DFT results

| crystal | functional | net charge of the adsorbed species by Bader analysis [e] | ΔΦ (after minus before adsorption) at one adsorbate per 1.35 nm² [eV] | highest-frequency harmonic mode of the adsorbate [cm-1] |
|---|---|---|---|---|
| CCHCCO(ads) on Ru(10-15) | rev-vdW-DF2 | -1.28 | 0.11 | 3011 |